{"compound": "HgAs2S4", "space_group": "C2", "system": "species: O2, start: crystal", "method": "r2SCANh", "remark": "the crystal is unstable", "energy released on O₂ uptake [eV per molecule]": 3.79}
{"compound": "Ba₂Ge", "space_group": "Pnma", "system": "species: O2", "method": "r²SCAN", "energy released on O₂ uptake [eV per molecule]": 10.37, "first-step gravimetric O₂ capacity [%]": 2.3}
{"compound": "MgCd₂As₂", "space_group": "P3̄m1", "method": "r2SCAN+rVV10", "remark": "the crystal is unstable", "energy released on O₂ uptake [eV per molecule]": 9.90}
{"compound": "Mg4TiN4", "space_group": "P-1", "method": "r²SCAN", "remark": "the crystal is unstable", "energy released on O₂ uptake [eV per molecule]": 9.02}
{"compound": "NiWS4", "space_group": "Ibam", "method": "r2SCAN+rVV10", "remark": "the crystal is unstable", "energy released on O₂ uptake [eV per molecule]": 5.42}
{"compound": "Au2SeS4", "space_group": "P21/m", "method": "r²SCAN", "remark": "the crystal is unstable", "energy released on O₂ uptake [eV per molecule]": 3.33}
{"compound": "K2ZnSb2Te5", "space_group": "Pnma", "method": "HSEsol", "energy released on O₂ uptake [eV per molecule]": 4.17}
{"compound": "beta-indium(II) selenide", "method": "r2SCAN+rVV10", "energy released on O₂ uptake [eV per molecule]": 5.63, "first-step gravimetric O₂ capacity [%]": 4.1}
{"compound": "CuAs₂", "space_group": "P2₁/c", "method": "HSE06", "energy released on O₂ uptake [eV per molecule]": 3.94, "first-step gravimetric O₂ capacity [%]": 16.9}
{"compound": "cubic perovskite BaNbO₃", "space_group": "Pm3̄m", "method": "r²SCAN", "energy released on O₂ uptake [eV per molecule]": 7.95, "first-step gravimetric O₂ capacity [%]": 1.4}
{"compound": "LiCu₃Ga₄S₈", "space_group": "P4̄", "method": "r²SCAN", "remark": "the crystal is unstable", "energy released on O₂ uptake [eV per molecule]": 4.47}
{"compound": "Cs₂ZnSb₂Te₅", "space_group": "Pnma", "method": "HSEsol", "energy released on O₂ uptake [eV per molecule]": 4.12}
{"compound": "tetragonal thallium indium selenide", "space_group": "I4/mcm", "method": "r2SCAN+rVV10", "energy released on O₂ uptake [eV per molecule]": 3.80, "first-step gravimetric O₂ capacity [%]": 5.0}
{"compound": "TcAs₄", "space_group": "P1̄", "method": "HSE06", "energy released on O₂ uptake [eV per molecule]": 3.91, "first-step gravimetric O₂ capacity [%]": 6.0}
{"compound": "marcasite-type osmium diphosphide", "space_group": "Pnnm", "method": "r2SCAN+rVV10", "energy released on O₂ uptake [eV per molecule]": 5.33, "first-step gravimetric O₂ capacity [%]": 31.7}
{"compound": "KIn5S8", "space_group": "C2/m", "method": "r²SCAN", "energy released on O₂ uptake [eV per molecule]": 4.39, "first-step gravimetric O₂ capacity [%]": 3.7}